Calculated properties

r²SCAN gives CoMn9Pt2 (P-3m1) (remark: not the ground state; doubtful: it includes the strain energy of another functional's geometry) an alloy formation enthalpy from the Pm-3m parent compounds Mn3Co and Mn3Pt of 23.29 meV atom⁻¹.